Calculated properties

| formula | case | method | remark | result |
|---|---|---|---|---|
| a free-standing (001) film of 6 cation layers cut from polar orthorhombic (Pca21) Hf0.5Zr0.5O2 | polar axis c, Hf and Zr in alternate planes, with 1 × (3 O replaced by 2 N) on each face per 26 Å² cell, faces named by its polarization as cut | r2SCAN+rVV10 | not checked against measurements; the film left that phase as it relaxed, and what it became depends on the search | layer-averaged bond length for cation layer 1 (layer 1 at the positive polar face) 2.074 Å; layer-averaged bond length for cation layer 2 (layer 1 at the positive polar face) 2.104 Å; layer-averaged bond length for cation layer 3 (layer 1 at the positive polar face) 2.122 Å; layer-averaged bond length for cation layer 4 (layer 1 at the positive polar face) 2.121 Å; layer-averaged bond length for cation layer 5 (layer 1 at the positive polar face) 2.105 Å; layer-averaged bond length for cation layer 6 (layer 1 at the positive polar face) 2.073 Å |
| vacuum-separated ZrO2 (111) slab containing 5 cation planes and constructed from the non-centrosymmetric orthorhombic structure (space group Pca2_1) | c as the polar axis, biaxial strain of -3%, OH⁻/H⁺ adsorbed on the positive/negative polar surfaces, 1 each per 43 Å² | r2SCAN+rVV10 | not checked against measurements | layer-averaged bond length for cation layer 1 (layer 1 at the positive polar face) 2.129 Å; layer-averaged bond length for cation layer 2 (layer 1 at the positive polar face) 2.127 Å; layer-averaged bond length for cation layer 3 (layer 1 at the positive polar face) 2.125 Å; layer-averaged bond length for cation layer 4 (layer 1 at the positive polar face) 2.124 Å; layer-averaged bond length for cation layer 5 (layer 1 at the positive polar face) 2.106 Å |
| vacuum-separated HfO2 (101) slab containing 8 cation planes and constructed from the non-centrosymmetric orthorhombic structure (space group Pca2_1) | c as the polar axis, biaxial strain of +1.5%, OH⁻/H⁺ adsorbed on the positive/negative polar surfaces, 1 each per 37 Å² | r2SCAN+rVV10 | not checked against measurements | layer-averaged bond length for cation layer 1 (layer 1 at the positive polar face) 2.086 Å; layer-averaged bond length for cation layer 2 (layer 1 at the positive polar face) 2.117 Å; layer-averaged bond length for cation layer 3 (layer 1 at the positive polar face) 2.139 Å; layer-averaged bond length for cation layer 4 (layer 1 at the positive polar face) 2.139 Å; layer-averaged bond length for cation layer 5 (layer 1 at the positive polar face) 2.141 Å; layer-averaged bond length for cation layer 6 (layer 1 at the positive polar face) 2.138 Å |
| free-standing (101)-oriented anatase TiO2 film (I41/amd, 4 cation layers thick) | +2% in-plane biaxial strain, unpassivated | r2SCAN+rVV10 | not checked against measurements | mean cation–anion bond length in cation layer 1 (numbered from the surface, average of the two faces) 1.932 Å; mean cation–anion bond length in cation layer 2 (numbered from the surface, average of the two faces) 1.956 Å |